| crystal | system | theory | remark | Δn_s in the atomic sphere relative to the same atom without the defect |
|---|---|---|---|---|
| low-density amorphous structure of InGaZnO4 at 5.24 grams per cubic centimetre | In atom (with a share of the trapped electrons; neighbours O at 2.15, 2.29, 2.31 and 2.54 Å; nearest metal In at 2.86 Å; 3.44 Å from the defect) at interstitial H (charge -1; as a hydroxyl; nearest metals In at 2.6 Å, Zn at 2.6 Å, Ga at 3.0 Å, Ga at 3.0 Å and Ga at 3.1 Å) | r2SCAN meta-GGA | a learned potential made the glass; metals trap two of the electrons, and in HSE06 such forms are almost never as stable as charge +1 | 0.23 |
| amorphous mixed oxide of indium, gallium and zinc in the atomic proportions 1:1:2 | In atom (with a share of the trapped electrons; neighbours O at 2.12, 2.35 and 2.44 Å; nearest metal Zn at 2.85 Å; 2.89 Å from the defect) at interstitial H (charge -1; as a hydroxyl; nearest metals Zn at 2.3 Å, Zn at 2.5 Å, Zn at 2.6 Å, In at 2.9 Å and Zn at 2.9 Å) | r2SCAN meta-GGA | a learned potential made the glass; it may ionize in a larger cell; metals trap two of the electrons, and in HSE06 such forms are almost never as stable as charge +1; includes a lasting rearrangement of the glass | 0.30 |
| amorphous mixed oxide of indium, gallium and zinc in the atomic proportions 1:3:6 | Zn atom (with a share of the trapped electrons; neighbours O at 1.99, 2.00 and 2.07 Å; nearest metal Zn at 2.50 Å; 1.88 Å from the defect) at an O vacancy (charge 0; the missing O was bonded to 1 Ga and 3 Zn; nearest metals Zn at 1.5 Å, Zn at 1.6 Å, Zn at 1.9 Å, Ga at 2.6 Å and Zn at 3.1 Å) | r2SCAN meta-GGA | a learned potential made the glass; includes a lasting rearrangement of the glass | 0.08 |
| amorphous mixed oxide of indium, gallium and zinc in the atomic proportions 2:1:3 | In atom (with a share of the trapped electrons; neighbours O at 2.19, 2.31, 2.38 and 2.46 Å; nearest metal Zn at 3.14 Å; 3.68 Å from the defect) at interstitial H (charge -1; as a hydroxyl; nearest metals In at 2.5 Å, Zn at 2.7 Å, In at 2.8 Å, In at 2.8 Å and In at 3.1 Å) | r2SCAN meta-GGA | a learned potential made the glass; it may ionize in a larger cell; metals trap two of the electrons, and in HSE06 such forms are almost never as stable as charge +1; includes a lasting rearrangement of the glass | 0.26 |
| amorphous Ga-Zn mixed oxide with a molar Ga-to-Zn ratio of 5:1 | Ga atom (with a share of the trapped electrons; neighbours O at 1.86, 1.90 and 1.93 Å; nearest metal Ga at 2.80 Å; 1.54 Å from the defect) at an O vacancy (charge 0; the missing O was bonded to 2 Ga and 2 Zn; nearest metals Ga at 1.5 Å, Ga at 1.7 Å, Zn at 2.5 Å, Zn at 2.6 Å and Ga at 3.3 Å) | r2SCAN meta-GGA | a learned potential made the glass | 0.06 |
| amorphous In-Ga mixed oxide with a molar In-to-Ga ratio of 1:1 | In atom (with a share of the trapped electrons; neighbours O at 2.09, 2.19, 2.29 and 2.38 Å; nearest metal In at 2.87 Å; 1.55 Å from the defect) at an O vacancy (charge 0; the missing O was bonded to 2 In and 1 Ga; nearest metals In at 1.6 Å, In at 1.8 Å, Ga at 2.2 Å, Ga at 3.6 Å and Ga at 3.7 Å) | r2SCAN meta-GGA | a learned potential made the glass | 0.12 |
| amorphous mixed oxide of indium, gallium and zinc in the atomic proportions 3:1:1 | In atom (with a share of the trapped electrons; neighbours O at 2.08, 2.26, 2.30 and 2.30 Å; nearest metal Zn at 2.89 Å; 1.92 Å from the defect) at an O vacancy (charge 0; the missing O was bonded to 2 In and 1 Zn; nearest metals In at 1.7 Å, Zn at 1.8 Å, In at 1.9 Å, In at 3.3 Å and Zn at 3.3 Å) | r2SCAN meta-GGA | a learned potential made the glass; it may ionize in a larger cell; includes a lasting rearrangement of the glass | 0.13 |
| amorphous mixed oxide of indium, gallium and zinc in the atomic proportions 5:1:3 | Zn atom (with a share of the trapped electrons; neighbours O at 2.00, 2.05 and 2.46 Å; nearest metal Zn at 2.51 Å; 1.84 Å from the defect) at an O vacancy (charge 0; the missing O was bonded to 2 In and 2 Zn; nearest metals Zn at 1.7 Å, Zn at 1.8 Å, In at 2.4 Å, In at 2.7 Å and Zn at 2.7 Å) | r2SCAN meta-GGA | a learned potential made the glass | 0.09 |
| amorphous In-Zn mixed oxide with a molar In-to-Zn ratio of 2:1 | In atom (with a share of the trapped electrons; neighbours O at 2.08, 2.09, 2.24 and 2.29 Å; nearest metal Zn at 2.58 Å; 1.68 Å from the defect) at an O vacancy (charge 0; the missing O was bonded to 3 In and 1 Zn; nearest metals In at 1.7 Å, Zn at 1.8 Å, In at 2.2 Å, In at 3.0 Å and In at 3.3 Å) | r2SCAN meta-GGA | a learned potential made the glass; it may ionize in a larger cell | 0.12 |
| amorphous mixed oxide of indium, gallium and zinc in the atomic proportions 3:2:1 | In atom (with a share of the trapped electrons; neighbours O at 2.16, 2.18, 2.21 and 2.37 Å; nearest metal In at 2.92 Å; 2.87 Å from the defect) at interstitial H (charge -1; as a hydroxyl; nearest metals Ga at 2.4 Å, In at 2.8 Å, In at 2.9 Å, In at 3.1 Å and Ga at 3.1 Å) | r2SCAN meta-GGA | a learned potential made the glass; metals trap two of the electrons, and in HSE06 such forms are almost never as stable as charge +1; includes a lasting rearrangement of the glass | 0.12 |
| amorphous In-Zn oxide (In:Zn = 1:3) | In atom (with a share of the trapped electrons; neighbours O at 2.11, 2.14 and 2.15 Å; nearest metal Zn at 2.59 Å; 2.41 Å from the defect) at interstitial H (charge -1; as a hydroxyl; nearest metals In at 2.4 Å, Zn at 2.5 Å, Zn at 2.6 Å, Zn at 2.8 Å and Zn at 2.9 Å) | r2SCAN meta-GGA | a learned potential made the glass; it may ionize in a larger cell; metals trap two of the electrons, and in HSE06 such forms are almost never as stable as charge +1; includes a lasting rearrangement of the glass | 0.20 |
| amorphous mixed oxide of indium, gallium and zinc in the atomic proportions 3:1:2 | In atom (with a share of the trapped electrons; neighbours O at 2.13, 2.17 and 2.30 Å; nearest metal Ga at 2.59 Å; 5.25 Å from the defect) at an O vacancy holding one H (charge -1; as H on metal; the missing O was bonded to 2 In and 1 Ga; nearest metals In at 2.0 Å, In at 2.3 Å, Ga at 2.4 Å, Ga at 3.0 Å and Zn at 3.5 Å) | r2SCAN meta-GGA | a learned potential made the glass; metals trap two of the electrons, and in HSE06 such forms are almost never as stable as charge +1 | 0.26 |
| amorphous mixed oxide of indium, gallium and zinc in the atomic proportions 2:1:1 | Ga atom (with a share of the trapped electrons; neighbours O at 1.86 and 1.90 Å; H at 1.99 Å; nearest metal Ga at 2.48 Å; 1.99 Å from the defect) at an O vacancy holding one H (charge -1; as H on metal; the missing O was bonded to 1 In, 1 Ga and 1 Zn; nearest metals Zn at 1.9 Å, In at 2.2 Å, Ga at 2.4 Å, Ga at 3.0 Å and Ga at 3.4 Å) | r2SCAN meta-GGA | a learned potential made the glass; metals trap two of the electrons, and in HSE06 such forms are almost never as stable as charge +1; includes a lasting rearrangement of the glass | 0.18 |
| amorphous In-Ga mixed oxide with a molar In-to-Ga ratio of 3:1 | Ga atom (with a share of the trapped electrons; neighbours O at 1.85, 1.87 and 1.97 Å; nearest metal Ga at 2.97 Å; 1.62 Å from the defect) at an O vacancy (charge 0; the missing O was bonded to 2 In and 1 Ga; nearest metals Ga at 1.6 Å, In at 2.0 Å, In at 2.2 Å, Ga at 3.0 Å and In at 3.5 Å) | r2SCAN meta-GGA | a learned potential made the glass | 0.08 |
| amorphous mixed oxide of indium, gallium and zinc in the atomic proportions 2:3:1 | In atom (with a share of the trapped electrons; neighbours O at 2.19, 2.21, 2.35 and 2.39 Å; nearest metal Ga at 2.83 Å; 3.14 Å from the defect) at interstitial H (charge -1; as a hydroxyl; nearest metals Ga at 2.5 Å, Ga at 2.6 Å, Ga at 2.6 Å, In at 2.9 Å and In at 2.9 Å) | r2SCAN meta-GGA | a learned potential made the glass; it may ionize in a larger cell; metals trap two of the electrons, and in HSE06 such forms are almost never as stable as charge +1 | 0.14 |
| amorphous mixed oxide of indium, gallium and zinc in the atomic proportions 5:1:6 | Zn atom (with a share of the trapped electrons; neighbours O at 1.91, 2.00 and 2.04 Å; nearest metal In at 2.65 Å; 2.9 Å from the defect) at interstitial H (charge -1; as a hydroxyl; nearest metals Zn at 2.5 Å, In at 2.6 Å, In at 2.6 Å, Ga at 2.7 Å and Zn at 2.9 Å) | r2SCAN meta-GGA | a learned potential made the glass; it may ionize in a larger cell; metals trap two of the electrons, and in HSE06 such forms are almost never as stable as charge +1 | 0.05 |